Simulation summary

crystal, system, method, remark, A_iso(¹⁷O) [MHz], ¹⁷O hyperfine tensor eigenvalue closest to zero [MHz], principal value of A(¹⁷O) with the second-largest magnitude [MHz], ¹⁷O hyperfine principal value (largest in magnitude) [MHz]
amorphous In-Ga-Zn-O (In:Ga:Zn = 2:1:1), "O atom (neighbours In at 2.15 Å (which has 5 O), In at 2.18 Å (5 O), In at 2.21 Å (6 O), In at 2.22 Å (5 O); 2.6 Å from the defect) at an O vacancy (charge +1; the missing O was bonded to 3 In and 1 Zn; nearest metals In at 2.0 Å, Zn at 2.1 Å, In at 2.3 Å, In at 2.3 Å and In at 3.7 Å)", LAK on r²SCAN geometries, not checked against measurements; a learned potential made the glass; it may ionize in a larger cell; this form is never the stable one in HSE06, -79.0, -73.0, -73.0, -90.0
am-InGaZnO4, "O atom (neighbours Ga at 1.93 Å (which has 3 O), In at 2.18 Å (6 O), In at 2.18 Å (5 O), In at 2.23 Å (4 O); 2.77 Å from the defect) at an O vacancy holding one H (charge 0; as H on metal; the missing O was bonded to 2 In and 1 Ga; nearest metals Ga at 2.1 Å, Ga at 2.3 Å, In at 2.5 Å, In at 2.7 Å and In at 3.4 Å)", r2SCAN, not checked against measurements; a learned potential made the glass; it may ionize in a larger cell; this form is never the stable one in HSE06, -82.0, -75.0, -75.0, -95.0